Computed values

β-Si3N4(0001) with 6.0 NH2 and 6.0 NH per nm², band of the bend of NH bonded to two Si (the 2nd highest in wavenumber of 4 such; one mode per cell) at the reacting site before the step N-HfCl3* + NH3 → N-HfCl2(NH2)* + HCl (earlier: HfCl4 binds at N-H and loses Cl as HCl), 1.5 nm² cell by GGA-PBEsol (remark: not checked against measurements) => infrared intensity (per cell, field normal to the surface) 6.5 km/mol
dissociation of adsorbed BH2Cl into adsorbed BHCl and H on Ir(111) by rev-vdW-DF2 (remark: not checked against measurements) => reaction energy (each species adsorbed separately) -0.02 eV
the gas-phase dissociative electron attachment e⁻ + SnCl(OH)3 → SnCl(OH)2⁻ + OH by r²SCAN-D4//ωB97X-D3(BJ) (remark: not checked against measurements) => thermochemical threshold energy at 0 K 0.21 eV
otherwise H-passivated Ge(110) surface, reaction GeCl4(g) → GeCl3* + Cl* (dissociative adsorption) at two bonded surface atoms (bare Ge and bare Ge), 1.36 nm² supercell by HSE06-D3(BJ)//r²SCAN+rVV10 (remark: r2SCAN+rVV10 missed its lab check on barriers) => activation barrier (from the adsorbed state) 0.29 eV, transition-state energy (relative to the separated reactants) -0.27 eV, reverse barrier 2.20 eV, overall barrier (largest rise from any state to a later one) 0.29 eV
CH2C(C)C(CH2)O adsorbed on Ru(10-11) by RPBE//rev-vdW-DF2 (remark: the same calculation in rev-vdW-DF2 missed its lab check) => formation energy (against CH4(g), H2O(g) and H2(g)) 6.33 eV
hydrogenated amorphous silicon carbide (a-SiC:H, 42 at.% H, Si40C44H60 cell), reaction Si-Si + HCl → Si-Cl + H-Si of one molecule with one Si-Si bond, attack on one representative Si center with 1 H, 2 C and 1 Si neighbors, breaking its 2.39 Å bond to Si with 2 C and 2 Si neighbors at 95°, 115° and 130° to that bond by rev-vdW-DF2 on r²SCAN+rVV10 geometries (remark: not checked against measurements; the glass is a bond-switching model) => energy of the molecule beside the bond before it reacts (relative to the free gas and the empty glass) 0.41 eV
amorphous silicon oxycarbide with 9% C and no H (modelled as Si42C10O64), one H2O molecule, at one cell's bottleneck, in a ring of 14 Si, 2 C and 12 O atoms, centred 2.95 Å from the nearest atom of the undisturbed glass, closest contact H to O 2.17 Å, at the transition state by r²SCAN+rVV10 (remark: the glass is a bond-switching model; for the intact gas, which may also react with the glass) => harmonic wavenumber of the guest with the glass held still (highest mode) 3870 cm-1, harmonic wavenumber of the guest with the glass held still (2nd highest mode) 3770 cm-1, harmonic wavenumber of the guest with the glass held still (3rd highest mode) 1600 cm-1, harmonic wavenumber of the guest with the glass held still (4th highest mode) 360 cm-1, harmonic wavenumber of the guest with the glass held still (5th highest mode) 260 cm-1, harmonic wavenumber of the guest with the glass held still (6th highest mode) 200 cm-1
F segregated to the coincidence interface between Mo(110) and Ru(0001), 1 solute per 1.05 nm², 15:16 surface unit cell match, twist angle 24.7°, Ru strain 3% and 0.9% by GGA-PBEsol (remark: the same calculation in r2SCAN missed its lab check; an idealized interface, with no sites tried inside the Ru) => Rice-Wang change in the work of separation per solute atom (negative if embrittling) (solute on the Mo fracture surface) -3.90 eV
wurtzite ZnO, point defect Ge(Zn), q = +2, without phonon-carrier scattering, orientational average by r²SCAN + T-matrix and Boltzmann transport (remark: this method missed its lab check on dopants that give free carriers; the defect's scattering is probably a little low) => threshold defect concentration (lowering the lattice thermal conductivity at 300 K by 10%) 3.4e+19 cm⁻³, threshold defect concentration (lowering the lattice thermal conductivity at 300 K by 50%) 4.7e+20 cm⁻³
unsupported 8-cation-layer ZrO2 (100) slab cleaved from the tetragonal P42/nmc phase, planes indexed using lattice constants 3.6, 3.6, 5.2 Å, after adsorption of 1 HCl on each face of the 37 Å² cell by one-shot HSE06 on r²SCAN+rVV10 orbitals and geometries (remark: not checked against measurements; sensitive to the arrangement of H; the k-mesh can miss a band edge) => ionisation energy (mean of both faces) 8.73 eV, electron affinity (mean of both faces) 3.11 eV, calculated band gap (counting any surface states) 5.62 eV
pair of neutral C and La atoms in vacuum, lowest-lying state found, classical elastic scattering, repulsive part of the interaction, vs. relative kinetic energy by scalar-relativistic MP2 (remark: not checked against measurements; less sure, as one determinant describes the pair poorly) => momentum-transfer cross section (at 100 eV) 2.93 Å², momentum-transfer cross section (at 300 eV) 1.70 Å², momentum-transfer cross section (at 1000 eV) 0.802 Å², momentum-transfer cross section (at 3000 eV) 0.353 Å²
gaseous TMCTS, name: 2,4,6,8-tetramethylcyclotetrasiloxane by ωB97X-D3(BJ) => C-H bond length 1.101 Å, Si-C bond length 1.850 Å, Si-H bond length 1.487 Å, Si-O bond length 1.638 Å
gaseous Ni(OH)2, name: dihydroxonickel by r²SCAN-D4//ωB97X-D3(BJ) (remark: the singlet is spin-contaminated, so the true gap is probably about twice this) => electronic energy of the singlet relative to the triplet 0.47 eV
pair of neutral Hf and Re atoms in vacuum, pair energy minus the sum of the isolated-atom energies, lowest state found by scalar-relativistic ωB97M-V (remark: not checked against measurements) => interaction energy (0.45 Å apart) 7149.5 eV, interaction energy (0.5 Å apart) 5024.3 eV, interaction energy (0.6 Å apart) 2545.8 eV, interaction energy (0.7 Å apart) 1364.7 eV, interaction energy (0.8 Å apart) 767.4 eV, interaction energy (0.9 Å apart) 442.5 eV
polar orthorhombic HfO2 (space group 29) with cation-site La at 6.25% and compensating O vacancies on 1.56% of the O sublattice, film orientation (001), -3% biaxial strain, Hf30La2O63 simulation cell, one quasi-random structure by r²SCAN+rVV10 => volume per cation site 32.49 Å³, mean polar displacement of the anions from their fluorite sites 0.309 Å, mean in-plane stress (positive if tensile) -13.9 GPa
polar o-ZrO2 co-doped on the cation sublattice with Ca (3.12%) and Mo (3.12%), zero stress, single Zr30CaMoO64 SQS, lowest-energy unconstrained switching path found, 32 f.u. reversed by DFT-LDA (remark: not checked against measurements) => switching barrier 19.1 meV per formula unit